Simulation summary

Compound  System  Method  Remark  Hf 4f7/2 binding energy (referenced to the vacuum level of the adsorbate-free surface, calibrated to one measured line) [eV]
(1̄11)-oriented monoclinic HfO₂ after surface hydroxylation (2.3 × 10¹⁴ terminal and 2.3 × 10¹⁴ bridging OH groups/cm²)  surface Hf atom (bonded to 6 O, and to I of the adsorbate; 1.6 Å below the adsorbate-free surface's top heavy atom; one of 3 alike) beside intact adsorbed TiI4, θ = 0.76 nm⁻²  PBEsol ΔSCF on r²SCAN+rVV10 geometries  its lab check passed, but had no case like this; its calibration, in a metal, may not carry over; a bond of the surface opens; less sure for a transition metal in a compound  21.10